First-principles data

zinc-blende GaAs by the relaxation of a second structure type (r2SCAN) -> calculated Kohn–Sham gap of the NaCl-type polymorph relative to the original structure -0.96 eV, relative volume change on going to the rocksalt phase -16.8 %
BaO (P6$_{3}$/mmc) by the relaxation of a second structure type (r2SCAN+rVV10) -> calculated Kohn–Sham gap of the NaCl-type polymorph relative to the original structure -0.12 eV, relative volume change on going to the rocksalt phase -14.4 %
zinc-blende BeSe by the relaxation of a second structure type (r2SCAN) -> calculated Kohn–Sham gap of the NaCl-type polymorph relative to the original structure -2.81 eV, relative volume change on going to the rocksalt phase -13.5 %